First-principles data

According to HSE06 (relaxed in HSE06), substitutional H on an O site (H_O) in amorphous InGaZnO4 quenched at 3 K/ps (per-site values, averaged) (remark: a learned potential made the glass; not checked against measurements; leaves out levels buried in the valence band, so may be too shallow; some of its traps are shallow in r2SCAN, and may ionise in a larger cell) has a filled Kohn-Sham defect level relative to the conduction band minimum (charge -1) of -1.08 eV. At the transition-state theory on rev-vdW-DF2//r2SCAN+rVV10 level, the reaction Si-H* + MoCl5 → Si-MoCl4* + HCl on α-cristobalite SiO2(101) with 4.9 Si-H per nm² (1.63 nm² cell, gas at 10 Pa) (remark: this method missed its lab check on sticking probabilities; with estimated vibrations) shows a log10 of the net rate per site in s⁻¹, ignoring competing reactions (150 °C) of -12.5, a log10 of the net rate per site in s⁻¹, ignoring competing reactions (250 °C) of -10.3, a log10 of the net rate per site in s⁻¹, ignoring competing reactions (350 °C) of -8.8 and a log10 of the net rate per site in s⁻¹, ignoring competing reactions (450 °C) of -7.7.